HSE06 hybrid DFT run on hexagonal Mn5Ni(10-10) surface (space group #189), 3.7 Å film finished: density of states within about 0.2 eV of the Fermi energy = 0.510 states/eV per atom
GGA-PBEsol run on hexagonal Ca3Mg3In2 (space group #189), neutral In vacancy, 24-atom cell, from the pure elements finished: formation energy E_f = 1.3 eV
HSE06 hybrid DFT run on trigonal MgCd3SeTe3(11-20) surface (space group #156), 11.3 Å film finished: surface energy = 0.2 J/m2
GGA-PBEsol run on orthorhombic Zn2CdTe3(100) surface (space group #36), 6.6 Å film finished: surface energy = 0.3 J/m2